Simulation summary

ScZrPd4Ga2 (P-6m2), Ag-on-Pd substitution (Ag_Pd) (next to 3 Ga, 4 Pd, 3 Sc and 1 Zr), 1 in 16 by PBEsol -> ΔE_sub 1.14 eV
Nb2V3Fe (R-3m), Zn-on-Fe substitution (Zn_Fe), 1 in 4 by SCAN+rVV10 (remark: doubtful: it includes the strain energy of another functional's geometry) -> ΔE_sub 0.49 eV